Task: estimate the r2SCAN molecular dynamics result for the recoil ejection of HfF from the surface of monoclinic HfO2(-111) after fluorination to a coverage of 18.3 F/nm² (collective outward surface-normal kick of HfF, 4 Hf-O and 4 Hf-F substrate bonds, Hf 2.02 Å below the highest atom, 1.31 nm² cell, 0 K) (remark: not checked against measurements; it probably comes clear as an ion, and the cost of making it neutral is counted; may be off, as the trajectory didn't conserve energy well).
Answer: estimated outward kinetic energy of the ejected HfF3 after a recoil of 12.42 eV 0.21 eV